{"compound": "TaRuNiAl", "space_group": "P4mm, #99", "system": "(110)-oriented surface, 8.6 Å slab", "method": "DFT-PBEsol", "remark": "doubtful: it includes the strain energy of another functional's geometry", "surface energy per unit area [J/m²]": 2.16}
{"compound": "yttrium monoaluminate perovskite", "system": "(100)-oriented surface, 8.0 Å slab", "method": "PW91", "remark": "doubtful: it includes the strain energy of another functional's geometry", "surface energy per unit area [J/m²]": 1.54}
{"compound": "Ir₄Cd", "space_group": "R-3m, #166", "system": "(10-11)-oriented surface, 9.5 Å slab", "method": "DFT-PBEsol", "surface energy per unit area [J/m²]": 2.41}
{"compound": "ZnHgSTe", "space_group": "P3m1, #156", "system": "(11-20)-oriented surface, 6.5 Å slab", "method": "PET-OMat-S (machine-learned potential)", "surface energy per unit area [J/m²]": 0.16}
{"compound": "Ga₃AlSb₄", "space_group": "Cm, #8", "system": "(010)-oriented surface, 4.3 Å slab", "method": "PBE+D4", "remark": "doubtful: it includes the strain energy of another functional's geometry", "surface energy per unit area [J/m²]": 0.60}
{"compound": "ScNbGa2", "space_group": "P4/mmm", "system": "(110) surface, 8.2 Å film", "method": "DFT-PBEsol", "surface energy per unit area [J/m²]": 1.40}
{"compound": "β-tin Si", "space_group": "I41/amd", "system": "(001) surface, 10.6 Å film", "expt.": "Si (Fd-3m): surface energy 1.24 J/m²", "method": "DFT (LDA)", "remark": "doubtful: it includes the strain energy of another functional's geometry", "surface energy per unit area [J/m²]": 1.02}
{"compound": "Hg₂ZnTe₃", "space_group": "Imm2, #44", "system": "(010)-oriented surface, 13.8 Å slab", "method": "PBEsol+D3", "surface energy per unit area [J/m²]": 0.35}
{"compound": "IrCo₂", "space_group": "Immm, #71", "system": "(100)-oriented surface, 5.1 Å slab", "method": "revPBE", "remark": "doubtful: it includes the strain energy of another functional's geometry", "surface energy per unit area [J/m²]": 2.70}
{"compound": "c-boron monophosphide", "system": "(110)-oriented surface, 9.6 Å slab", "method": "SCAN", "remark": "doubtful: it includes the strain energy of another functional's geometry", "surface energy per unit area [J/m²]": 2.14}
{"compound": "Mg₃ZnS₄", "space_group": "P4/mmm, #123", "system": "(110)-oriented surface, 10.2 Å slab", "method": "RPBE", "remark": "doubtful: it includes the strain energy of another functional's geometry", "surface energy per unit area [J/m²]": 0.24}
{"compound": "TaWMo", "space_group": "Fmm2, #42", "system": "(100)-oriented surface, 7.9 Å slab", "method": "PET-OMAD-S (machine-learned potential)", "surface energy per unit area [J/m²]": 3.66}
{"compound": "CuPt-ordered InGaP₂", "system": "(11-20)-oriented surface, 4.0 Å slab", "method": "MACE-MPA-0 (machine-learned potential)", "surface energy per unit area [J/m²]": 0.55}
{"compound": "TiSi", "space_group": "Cmmm", "system": "(010) surface, 10.3 Å film", "method": "DFT (LDA)", "remark": "doubtful: it includes the strain energy of another functional's geometry", "surface energy per unit area [J/m²]": 1.52}
{"compound": "SrAl2Si2", "space_group": "P-3m1", "system": "(11-20) surface, 8.4 Å film", "method": "DFT-PBE", "remark": "doubtful: it includes the strain energy of another functional's geometry", "surface energy per unit area [J/m²]": 0.77}
{"compound": "AgAl₅", "space_group": "C2/m, #12", "system": "(100)-oriented surface, 7.1 Å slab", "method": "DFT-PBE", "surface energy per unit area [J/m²]": 0.80}
{"compound": "rubidium iron molybdate (RbFeMo₂O₈)", "space_group": "P-3m1, #164", "system": "(10-10)-oriented surface, 9.7 Å slab", "method": "DFT (LDA)", "surface energy per unit area [J/m²]": 1.81}
{"compound": "Sc₂InN₃", "space_group": "P-3m1, #164", "system": "(10-10)-oriented surface, 5.6 Å slab", "method": "DFT-PBE", "surface energy per unit area [J/m²]": 2.56}
{"compound": "fcc cobalt metal", "system": "(001)-oriented surface, 14.0 Å slab", "expt.": "Co (Fm-3m): mean surface energy 2.282 J/m² (high temperature, near melting point)", "method": "vdW-DF-cx", "remark": "doubtful: it includes the strain energy of another functional's geometry", "surface energy per unit area [J/m²]": 3.30}
{"compound": "zirconium disilicide (ZrSi₂)", "space_group": "Cmcm, #63", "system": "(001)-oriented surface, 7.3 Å slab", "method": "DFT-PBEsol", "surface energy per unit area [J/m²]": 1.75}
{"compound": "orthorhombic PtSi", "space_group": "Pnma", "system": "(001) surface, 9.0 Å film", "method": "DFT-PBE", "surface energy per unit area [J/m²]": 1.44}
{"compound": "tungsten semicarbide (W₂C)", "space_group": "Pbcn, #60", "system": "(010)-oriented surface, 6.0 Å slab", "method": "DFT-r2SCAN", "surface energy per unit area [J/m²]": 3.29}
{"compound": "dimolybdenum nitride (Mo₂N)", "space_group": "R-3m, #166", "system": "(11-20)-oriented surface, 5.8 Å slab", "method": "PET-MAD-S 1.6 (machine-learned potential)", "surface energy per unit area [J/m²]": 3.03}
{"compound": "SrCaPBr", "space_group": "P4/mmm, #123", "system": "(110)-oriented surface, 12.3 Å slab", "method": "DFT-PBE", "surface energy per unit area [J/m²]": 0.35}
{"compound": "Ta₃CN₂", "space_group": "Amm2, #38", "system": "(010)-oriented surface, 13.8 Å slab", "method": "PET-OMAD-S (machine-learned potential)", "surface energy per unit area [J/m²]": 3.18}
{"compound": "BiPd", "space_group": "P6₃/mmc, #194", "system": "(11-20)-oriented surface, 8.5 Å slab", "method": "PET-MAD-S 1.6 (machine-learned potential)", "surface energy per unit area [J/m²]": 0.79}
{"compound": "NiAs-type CrSb", "space_group": "P63/mmc", "system": "(10-10) surface, 13.7 Å film", "method": "PET-OMat-S (machine-learned potential)", "surface energy per unit area [J/m²]": 0.89}
{"compound": "cubic BaF2", "space_group": "Fm-3m", "system": "(111) surface, 18.0 Å film", "expt.": "surface energy 0.28 J/m² ((111) face, cleavage)", "method": "DFT-PBE", "surface energy per unit area [J/m²]": 0.28}
{"compound": "Cd₂SeTe", "space_group": "P3m1, #156", "system": "(11-20)-oriented surface, 8.9 Å slab", "method": "PET-MAD-S 1.6 (machine-learned potential)", "surface energy per unit area [J/m²]": 0.24}
{"compound": "Ni₂GeSi", "space_group": "P2₁/m, #11", "system": "(010)-oriented surface, 3.4 Å slab", "method": "SevenNet-0 (machine-learned potential)", "surface energy per unit area [J/m²]": 1.14}
{"compound": "WC-type molybdenum monophosphide", "system": "(11-20)-oriented surface, 11.2 Å slab", "method": "DFT-PBE", "remark": "doubtful: it includes the strain energy of another functional's geometry", "surface energy per unit area [J/m²]": 2.46}
{"compound": "β-disodium disulfide", "space_group": "P6₃/mmc, #194", "system": "(11-20)-oriented surface, 4.5 Å slab", "method": "DFT-PBE", "surface energy per unit area [J/m²]": 0.33}